beta-Si3N4 in P63/m, P on Si's site next to P on Si's site, charge +1, spin 1/2, about C1 symmetry, nucleus: N with 2 P at 1.58 to 2.08 Å and 1 Si at 1.73 Å, 2.08 Å from the atom with the most spin
functional: DD-PBE0 on HSE06 geometries
remark: this charge is never the stable one
isotropic ¹⁴N hfcc: 131 MHz
dipolar hyperfine coupling T of ¹⁴N (A∥ = A$_{iso}$ + 2T): 8.44 MHz
quadrupolar coupling constant C$_Q$ for nitrogen-14: -2.78 MHz
integrated spin magnetization in the atom's Voronoi volume: 0.212 electrons